First-principles data

crystal; space group; case; method; result
monoclinic ordered In0.75Al0.25As0.75Sb0.25; #6; neutral antisite As on the Al sublattice (As_Al), pure-element reservoirs, 32-atom supercell; MACE-MPA-0 (machine-learned potential); formation energy 1.50 eV
monoclinic Sr2Pd4As3; #5; neutral vacancy on the As sublattice (V_As) (4-fold site), 36 atoms per supercell; r2SCAN meta-GGA; "mean outward shift of the defect site's first shell of neighbours -0.025 Å; largest shift of a host atom 0.067 Å"
monoclinic ordered Cd0.8Zn0.2S0.6Se0.4; #8; (010) facet, 4.1 Å thick film; r2SCAN meta-GGA; surface energy 0.34 J/m²
NpSeO5; P21/m; sheet, 1 layer; r2SCAN+D3(BJ); ionization energy 6.69 eV